Simulation summary

crystal & space group & system & theory & result \\
\hline
In$_2$GaPAs$_2$ & P3m1 & - & DFT-PBEsol & cell parameter a 4.152 Å; lattice parameter c 10.24 Å \\
SiGeO4 & Cmmm & (100) surface, 9.2 Å film & DFT-PBE & surface energy σ 1.1 J/m^2 \\